Computed values

ωB97M-V//ωB97X-D3(BJ) predicts that the gas-phase dissociation ZnMe(OSiMe3)⁺ → Zn(OSiMe3) + CH3⁺ (remark: not checked against measurements) has a dissociation energy D_0 of 4.29 eV.

ωB97M-V//ωB97X-D3(BJ) predicts that the gas-phase unimolecular decomposition of the HfCl$_3$(OH) cation to HfCl$_2$(OH) + Cl⁺ (remark: not checked against measurements) has a dissociation energy D_0 of 7.21 eV.

ωB97M-V//ωB97X-D3(BJ) gives the gas-phase dissociation Rh(C5Me5)(C2H4)⁺ → Rh(C5Me5) + C2H4⁺ (remark: not checked against measurements) a dissociation energy D_0 of 6.22 eV.

ωB97M-V//ωB97X-D3(BJ) gives the gas-phase dissociation GeMe3(OSiMe3)⁺ → GeMe3⁺ + OSiMe3 (remark: not checked against measurements) a dissociation energy D_0 of 2.21 eV.

ωB97M-V//ωB97X-D3(BJ) gives the gas-phase unimolecular decomposition of the IrH$_2$ cation to IrH + H⁺ (remark: not checked against measurements) a dissociation energy D_0 of 7.73 eV.

ωB97M-V//ωB97X-D3(BJ) gives gas-phase elimination of an atomic bromine anion from SnClBr⁻ to leave SnCl (remark: not checked against measurements) a dissociation energy D_0 of 1.71 eV.

ωB97M-V//ωB97X-D3(BJ) gives the gas-phase dissociation La(OH)3⁻ → La(OH)2 + OH⁻ (remark: not checked against measurements) a dissociation energy D_0 of 3.73 eV.

ωB97M-V//ωB97X-D3(BJ) gives the gas-phase dissociation SnCl(OMe)⁻ → SnCl + OCH3⁻ (remark: not checked against measurements) a dissociation energy D_0 of 3.00 eV.

ωB97M-V//ωB97X-D3(BJ) predicts that the gas-phase dissociation InMe(nBu)⁺ → InMe + nBu⁺ (rearranged) (remark: not checked against measurements) has a dissociation energy D_0 of 2.37 eV.

ωB97M-V//ωB97X-D3(BJ) gives the gas-phase dissociation SiEtF3⁻ → SiF3⁻ + C2H5 (remark: not checked against measurements; the ion is at best metastable; a dipole-bound anion wouldn't show in this basis) a dissociation energy D_0 of 0.76 eV.

ωB97M-V//ωB97X-D3(BJ) predicts that the gas-phase unimolecular decomposition of the TeCl(NCO) cation to Te(NCO) + Cl⁺ (remark: not checked against measurements) has a dissociation energy D_0 of 6.85 eV.

ωB97M-V//ωB97X-D3(BJ) predicts that the gas-phase dissociation ZnCl(NMe2)⁻ → ZnCl + NMe2⁻ (remark: not checked against measurements) has a dissociation energy D_0 of 2.93 eV.